| formula | space group | functional | remark | result |
|---|---|---|---|---|
| AgGeSeF | P4/nmm | TM | doubtful: the cell isn't fully relaxed | volume 16.9 Å³ per atom |
| Ni4V3 | I4/mmm | MACE-MPA-0 (machine-learned potential) | - | elastic stiffness coefficient c44 93.02 GPa; ν_VRH 0.407 |
| VCoO4 | P2/c | SevenNet-l3i5 (machine-learned potential) | - | lowest optical-branch frequency at the BZ center (negative for an imaginary mode) 76.48 cm⁻¹ |
| Sc5IrGa2 | I4/mmm | r2SCAN meta-GGA | - | formation energy from the elements -0.58 eV/atom |